First-principles data

gas-phase dissociative electron attachment e⁻ + GeMe2I → GeMe2⁻ + I | ωB97M-V//ωB97X-D3(BJ) (remark: not checked against measurements) | 0 K thermochemical threshold energy: 1.32 eV
the gas-phase dissociative ionization e⁻ + hfac → CF3CCHC(O)CF3⁺ (rearranged) + O + 2 e⁻, parent molecule: the neutral radical of the hexafluoroacetylacetonato ligand | B2GP-PLYP-D3(BJ)//ωB97X-D3(BJ) (remark: not checked against measurements) | 0 K thermochemical threshold energy: 13.58 eV
gas-phase dissociative ionization e⁻ + Co(C2Me2)(CO)(NO) → Co(C2Me2)(NO) + CO⁺ + 2 e⁻, C2Me2: 2-butyne | ωB97M-V//ωB97X-D3(BJ) (remark: not checked against measurements; spin-contaminated) | 0 K thermochemical threshold energy: 15.29 eV
the gas-phase dissociative ionization e⁻ + CoCl2(tmeda) → CoCl(tmeda)⁺ + Cl + 2 e⁻, tmeda: tetramethylethylenediamine | PBE0-D3(BJ)//ωB97X-D3(BJ) (remark: not checked against measurements) | 0 K thermochemical threshold energy: 9.71 eV
gas-phase dissociative electron attachment e⁻ + GeMe2 → GeMe + CH3⁻ | PBE0-D3(BJ)//ωB97X-D3(BJ) (remark: not checked against measurements; a structure keeps a stray imaginary mode) | 0 K thermochemical threshold energy: 2.74 eV
gas-phase ion-pair formation e⁻ + c-C4H3F5 → C4H2F5⁺ (SMILES FC1[CH]C(F)(F)C1(F)F) (rearranged) + H⁻ + e⁻, parent molecule: 1,1,2,2,3-pentafluorocyclobutane | PBE0-D3(BJ)//ωB97X-D3(BJ) (remark: not checked against measurements) | 0 K thermochemical threshold energy: 11.69 eV
dissociative electron capture by gaseous GaCl2(OSiH3) to give GaCl(OSiH3) + Cl⁻ | CCSD(T)//ωB97X-D3(BJ) (remark: not checked against measurements) | 0 K thermochemical threshold energy: 0.70 eV
the gas-phase dissociative electron attachment e⁻ + IrF(CO) → IrF⁻ + CO | CCSD(T)//ωB97X-D3(BJ) (remark: not checked against measurements) | 0 K thermochemical threshold energy: 0.86 eV
gas-phase dissociative ionization e⁻ + InCl2(OEt) → InCl2⁺ + OEt + 2 e⁻ | PBE0-D3(BJ)//ωB97X-D3(BJ) (remark: not checked against measurements; a structure keeps a stray imaginary mode) | 0 K thermochemical threshold energy: 10.81 eV
gas-phase dissociative electron attachment e⁻ + AcOMe → OAc + CH3⁻, parent molecule: methyl acetate | CCSD(T)//ωB97X-D3(BJ) (remark: not checked against measurements) | 0 K thermochemical threshold energy: 3.67 eV
electron-induced heterolytic cleavage BFBr2 → BBr2⁺ + F⁻ in the gas phase | r²SCAN-D4//ωB97X-D3(BJ) (remark: not checked against measurements) | 0 K thermochemical threshold energy: 10.81 eV
dissociative electron ionisation of an isolated CrOF2 molecule into CrOF⁺, atomic fluorine and 2 outgoing electrons | ωB97M-V//ωB97X-D3(BJ) (remark: not checked against measurements) | 0 K thermochemical threshold energy: 14.26 eV
the gas-phase dissociative ionization e⁻ + SiCl2(OH)2 → SiCl(OH)2 + Cl⁺ + 2 e⁻ | ωB97M-V//ωB97X-D3(BJ) (remark: not checked against measurements) | 0 K thermochemical threshold energy: 17.99 eV
Zr(SH)2⁻ + SH channel of dissociative attachment to Zr(SH)3 in the gas phase | PBE0-D3(BJ)//ωB97X-D3(BJ) (remark: not checked against measurements) | 0 K thermochemical threshold energy: 2.68 eV
gas-phase ion-pair formation e⁻ + SnH2Me2 → SnH2Me⁺ + CH3⁻ + e⁻ | CCSD(T)//ωB97X-D3(BJ) (remark: not checked against measurements) | 0 K thermochemical threshold energy: 10.04 eV
the gas-phase ion-pair formation e⁻ + Si(nBu)Cl3 → Si(nBu)Cl2⁺ + Cl⁻ + e⁻ | r²SCAN-D4//ωB97X-D3(BJ) (remark: not checked against measurements) | 0 K thermochemical threshold energy: 7.91 eV
gas-phase dissociative ionization e⁻ + ZrMeCl → ZrMe⁺ + Cl + 2 e⁻ | r²SCAN-D4//ωB97X-D3(BJ) (remark: not checked against measurements; a ground state's spin is unsure) | 0 K thermochemical threshold energy: 11.47 eV
gas-phase ion-pair formation e⁻ + GaEtCl2 → GaCl2⁻ + C2H5⁺ + e⁻ | CCSD(T)//ωB97X-D3(BJ) (remark: not checked against measurements) | 0 K thermochemical threshold energy: 8.10 eV
electron-induced heterolytic cleavage AsHF → AsF⁺ + H⁻ in the gas phase | B2GP-PLYP-D3(BJ)//ωB97X-D3(BJ) (remark: not checked against measurements) | 0 K thermochemical threshold energy: 11.48 eV
gas-phase electron-impact dissociative ionization IrI2 + e⁻ → I⁺ + IrI + 2e⁻ | ωB97M-V//ωB97X-D3(BJ) (remark: not checked against measurements; includes a large, rough spin-orbit shift) | 0 K thermochemical threshold energy: 12.92 eV
electron-induced heterolysis IrH(PF3)3 → IrH(PF3)2⁺ + PF3⁻ in the gas phase | r²SCAN-D4//ωB97X-D3(BJ) (remark: not checked against measurements) | 0 K thermochemical threshold energy: 10.47 eV
the gas-phase dissociative electron attachment e⁻ + Ag(PMe3) → Ag⁻ + PMe3 | CCSD(T)//ωB97X-D3(BJ) (remark: not checked against measurements) | 0 K thermochemical threshold energy: -0.76 eV
gas-phase DEA reaction Al(CF3)Cl2 + e⁻ → Al(CF3)Cl⁻ + Cl | PBE0-D3(BJ)//ωB97X-D3(BJ) (remark: not checked against measurements) | 0 K thermochemical threshold energy: 2.59 eV
the gas-phase dissociative ionization e⁻ + HfOF2 → HfOF⁺ + F + 2 e⁻ | PBE0-D3(BJ)//ωB97X-D3(BJ) (remark: not checked against measurements) | 0 K thermochemical threshold energy: 14.00 eV
the gas-phase ion-pair formation e⁻ + BMe(OiPr) → BMe⁺ + OiPr⁻ + e⁻ | CCSD(T)//ωB97X-D3(BJ) (remark: not checked against measurements) | 0 K thermochemical threshold energy: 11.73 eV
gas-phase ion-pair formation e⁻ + HfCl4(NMe3) → HfCl3(NMe3)⁺ + Cl⁻ + e⁻ | PBE0-D3(BJ)//ωB97X-D3(BJ) (remark: not checked against measurements) | 0 K thermochemical threshold energy: 6.86 eV
the gas-phase ion-pair formation e⁻ + BS → B⁺ + S⁻ + e⁻ | r²SCAN-D4//ωB97X-D3(BJ) (remark: not checked against measurements) | 0 K thermochemical threshold energy: 12.74 eV
gas-phase dissociative electron attachment e⁻ + MeOCH2CH2OMe → CH3OCHCH2OCH3 + H⁻, parent molecule: 1,2-dimethoxyethane | B2GP-PLYP-D3(BJ)//ωB97X-D3(BJ) (remark: not checked against measurements) | 0 K thermochemical threshold energy: 3.41 eV
the gas-phase dissociative electron attachment e⁻ + GaClI2 → GaClI + I⁻ | B2GP-PLYP-D3(BJ)//ωB97X-D3(BJ) (remark: not checked against measurements) | 0 K thermochemical threshold energy: -0.05 eV
gas-phase dissociative electron attachment e⁻ + Al(tBu)Cl2 → AlCl2⁻ + tBu | PBE0-D3(BJ)//ωB97X-D3(BJ) (remark: not checked against measurements) | 0 K thermochemical threshold energy: 0.58 eV
gas-phase electron-impact dissociative ionization AsO2 + e⁻ → O⁺ + AsO + 2e⁻ | CCSD(T)//ωB97X-D3(BJ) (remark: not checked against measurements) | 0 K thermochemical threshold energy: 17.13 eV
dissociative (e,2e) reaction of gas-phase SnCl leading to Cl⁺ and atomic Sn | PBE0-D3(BJ)//ωB97X-D3(BJ) (remark: not checked against measurements; an atom's spin-orbit lowering may be too small) | 0 K thermochemical threshold energy: 16.86 eV